First-principles data

AgMg (B2) with the Mg-richness parameter set to 0.8
functional: PBE (five facets)
area fraction of the dominant facets: 54.0 %